Compound; Case; Method; Remark; Result
an extra F atom in amorphous Ru37Ta37N26; in one cell, at the most stable site, with nearby atoms Ta 2.16, Ta 2.19, Ta 2.59 Å away; r²SCAN; "a most stable site has a host atom moved to another place, and a lower one may have been missed; a learned potential made the glass"; "vibrational frequency of F in the fixed host (lowest of three modes) 269 cm⁻¹; vibrational frequency of F in the fixed host (middle of three modes) 292 cm⁻¹; vibrational frequency of F in the fixed host (highest of three modes) 369 cm⁻¹"
transition state for F diffusion into Si-terminated TaSi2(10-12); Γ_F = 9.8 nm⁻² (10 atoms per cell), only the most weakly bound adatom displaced, between the most stable site 0–2.15 Å deep and the most stable site 2.15–4.3 Å deep; rev-vdW-DF2; "the layer reconstructs the surface, and other reconstructions may be lower; rough, as the saddle is mainly a motion of other atoms; the saddle leads to a state with a displaced host atom"; "vibrational frequency of F in the fixed host (lower of two modes across the path) 241 cm⁻¹; vibrational frequency of F in the fixed host (higher of two modes across the path) 275 cm⁻¹"